Simulation summary

Within r²SCAN, LaSn (Cmcm) is found to have a Bader volume averaged over La sites of 27.0 Å3 and a Bader volume averaged over Sn sites of 37.4 Å3.

Within r²SCAN, Ta2PdPt (Cmmm) is found to have a Bader volume averaged over Ta sites of 14.0 Å3, a Bader volume averaged over Pd sites of 16.9 Å3 and a Bader volume averaged over Pt sites of 19.4 Å3.

Within r²SCAN, Ca2Pt6As (C2/m) is found to have a Bader volume averaged over Ca sites of 12.3 Å3, a Bader volume averaged over Pt sites of 20.5 Å3 and a Bader volume averaged over As sites of 14.8 Å3.

K₄RhIr₃S₈ (R3̄m, rhombohedral) was studied in r²SCAN, where its Bader volume averaged over K sites equals 19.5 Å3, its Bader volume averaged over Rh sites equals 15.2 Å3, its Bader volume averaged over Ir sites equals 17.0 Å3 and its Bader volume averaged over S sites equals 21.9 Å3.

La5GeBi2 (Pnma) was studied in r2SCAN+rVV10, where its Bader volume averaged over La sites equals 27.9 Å3, its Bader volume averaged over Ge sites equals 35.1 Å3 and its Bader volume averaged over Bi sites equals 43.6 Å3.

Within r2SCAN+rVV10, Y₆IrBi₂ (P6̄2m, hexagonal) is found to have a Bader volume averaged over Y sites of 19.9 Å3, a Bader volume averaged over Ir sites of 43.2 Å3 and a Bader volume averaged over Bi sites of 44.5 Å3.

dioxomolybdenum(VI) nitrate (P2₁/c, monoclinic) was studied in r2SCAN+rVV10, where its Bader volume averaged over Mo sites equals 8.9 Å3, its Bader volume averaged over N sites equals 5.6 Å3 and its Bader volume averaged over O sites equals 14.9 Å3.

Zr₄RhPt (I422, tetragonal) was studied in r²SCAN, where its Bader volume averaged over Zr sites equals 18.1 Å3, its Bader volume averaged over Rh sites equals 22.7 Å3 and its Bader volume averaged over Pt sites equals 25.1 Å3.